First-principles data

crystal; space group; case; theory; HSE06 mean hole effective mass without spin-orbit coupling [m_e]
ordered Zn2Ga0.5Al0.5AsSe2; P2; carriers: holes; HSE06 without spin-orbit coupling, averaged at 300 K, over all directions; 0.60